Calculated properties

compound, method, remark, elastic modulus [GPa], mean coordination number ⟨r⟩, avg. bond length [angstrom], formation energy [eV per atom], hydrostatic stress (compression positive) [GPa]
melt-quenched amorphous SiN0.639 (ρ = 2.618 g/cm³), r2SCAN+rVV10, a learned potential made the glass, 173, 3.59, 1.974, -0.576, -4.1